DFT results

compound	symmetry	case	theory	remark	result
Bi2Sn3As6	#8	-	DFT (PBEsol)	-	electronic density of states near the Fermi level (within about 0.4 eV) 0.297 states/eV per atom
MnGa	R-3m	Pb substituting for Ga (site 2 of 3), 1 in 13	DFT (PBEsol)	-	electronic density of states near the Fermi level (within about 0.4 eV) 0.910 states/eV per atom; spin polarization near E_F 21.73 %; maximum local spin moment 2.145 μB
Ba3Sc2ZrO9	#164	neutral interstitial O, 30 atoms/cell	DFT-LDA	-	electronic density of states near the Fermi level (within about 0.4 eV) 0.714 states/eV per atom
Ca2Pd4Ga3Si	#115	Pd-site Pt (site 1 of 3), 12.5% Pt doping	optB88-vdW	-	electronic density of states near the Fermi level (within about 0.4 eV) 0.504 states/eV per atom
ScSe5	#63	-	r²SCAN+D3(BJ)	-	electronic density of states near the Fermi level (within about 0.4 eV) 0.349 states/eV per atom
Sc2Pd2Pb	#127	neutral vacant Pb site, 30 atoms/cell	DFT (PBEsol)	-	electronic density of states near the Fermi level (within about 0.4 eV) 0.605 states/eV per atom
YCu2As2	P-3m1	neutral As vacancy, 30-atom cell	r2SCAN meta-GGA	-	electronic density of states near the Fermi level (within about 0.4 eV) 0.344 states/eV per atom
CaPtSiGe2	I4mm	Sc substituting for Ca, 1 in 5	v2-sregTM	-	electronic density of states near the Fermi level (within about 0.4 eV) 0.312 states/eV per atom
FeCoNi10	#12	-	DFT (PBEsol)	doubtful: two programs disagree under PBEsol	electronic density of states near the Fermi level (within about 0.4 eV) 1.209 states/eV per atom; spin polarization near E_F -63.68 %; maximum local spin moment 2.758 μB; mixing enthalpy with respect to Cmmm CoNi5 and Cmmm FeNi5 1.241 meV atom⁻¹
K2RuBr6	#225	neutral Ru on the Br site, 36 atoms/cell	r2SCAN meta-GGA	-	electronic density of states near the Fermi level (within about 0.4 eV) 0.326 states/eV per atom; maximum local spin moment 1.158 μB
PtPd2Ag6	#12	-	WC	-	electronic density of states near the Fermi level (within about 0.4 eV) 0.339 states/eV per atom
ordered AlP0.5As0.5	#187	-	rev-vdW-DF2	-	electronic density of states near the Fermi level (within about 0.4 eV) 0.210 states/eV per atom
Ti4O5	#87	Ti-site Cd, 25% Cd doping	OFR2	-	electronic density of states near the Fermi level (within about 0.4 eV) 0.376 states/eV per atom
Hf2TaSn2Se10	#12	-	DFT (PBEsol)	-	electronic density of states near the Fermi level (within about 0.4 eV) 0.240 states/eV per atom
Ca5AuSi2	#69	Si-site Ga, 1 of 8 replaced	HSE06 hybrid DFT	-	electronic density of states near the Fermi level (within about 0.4 eV) 0.467 states/eV per atom
YCu11Zn	#2	neutral vacant Cu site (next to 10 Cu), 26 atoms/cell	HSE06 hybrid DFT	-	electronic density of states near the Fermi level (within about 0.4 eV) 0.289 states/eV per atom
Sc5Si3	#193	Sc-site Ge (8-fold site), 1 of 20 replaced	r2SCAN meta-GGA	-	electronic density of states near the Fermi level (within about 0.4 eV) 0.600 states/eV per atom
PuNTe	P4/nmm	-	SOGGA11	-	electronic density of states near the Fermi level (within about 0.4 eV) 1.653 states/eV per atom; spin polarization near E_F 71.10 %; maximum local spin moment 3.999 μB
ZrCu2Si2	Fmmm	-	optPBE-vdW	-	electronic density of states near the Fermi level (within about 0.4 eV) 0.276 states/eV per atom
Sr2Mg5In3	#115	neutral In on the Mg site (site 4 of 4), 30 atoms/cell	HSE12s	-	electronic density of states near the Fermi level (within about 0.4 eV) 0.393 states/eV per atom
TiMo2NbTe4Se4	#6	-	rev-vdW-DF2	-	electronic density of states near the Fermi level (within about 0.4 eV) 0.644 states/eV per atom; mixing enthalpy with respect to Pmm2 TiMo2NbSe8 and Pmm2 TiMo2NbTe8 -0.566 meV atom⁻¹
Mg3IrAu2	#123	-	DFT-LDA	-	electronic density of states near the Fermi level (within about 0.4 eV) 0.301 states/eV per atom
Ti6TaSiC4	#187	Ta-site Nb, 1 of 4 replaced	HSE03	-	electronic density of states near the Fermi level (within about 0.4 eV) 0.387 states/eV per atom
W2Ir5Pt	Amm2	neutral Pt vacancy, 32-atom cell	r2SCAN meta-GGA	-	electronic density of states near the Fermi level (within about 0.4 eV) 0.583 states/eV per atom
V4In2CN	P-3m1	B substituting for N, 1 in 4	r²SCAN+SOC	-	electronic density of states near the Fermi level (within about 0.4 eV) 0.706 states/eV per atom
LaMn2Al2C	#123	neutral interstitial Al, 24 atoms/cell	r²SCAN+rVV10	-	electronic density of states near the Fermi level (within about 0.4 eV) 0.513 states/eV per atom; spin polarization near E_F 1.10 %; net spin magnetization integrated over the cell 18.16 μB; maximum local spin moment 2.843 μB
L10 NiFe	#123	Ni-site Pd, 1 of 16 replaced	r2SCAN meta-GGA	-	electronic density of states near the Fermi level (within about 0.4 eV) 0.623 states/eV per atom; spin polarization near E_F -57.11 %; net spin magnetization integrated over the cell 56.41 μB; maximum local spin moment 3.004 μB
Y2IrIn	#123	In-site Zn, 1 of 8 replaced	HSE06 hybrid DFT	-	electronic density of states near the Fermi level (within about 0.4 eV) 0.449 states/eV per atom
Mg3Ru3Ga2B	#189	-	rMS-RPBEl	-	electronic density of states near the Fermi level (within about 0.4 eV) 0.534 states/eV per atom
Hf3Cu4Ge2	#189	-	r²SCAN-L	-	electronic density of states near the Fermi level (within about 0.4 eV) 0.333 states/eV per atom
Sc4AgZnGa2	#166	Sc-site La (8-fold site), 1 of 16 replaced	r²SCAN+D3(BJ)	-	electronic density of states near the Fermi level (within about 0.4 eV) 0.668 states/eV per atom
CrMoF6	#148	neutral Mo on the Cr site, 32 atoms/cell	DFT (PBEsol)	-	electronic density of states near the Fermi level (within about 0.4 eV) 0.133 states/eV per atom; spin polarization near E_F 93.12 %; net spin magnetization integrated over the cell 24 μB; maximum local spin moment 2.705 μB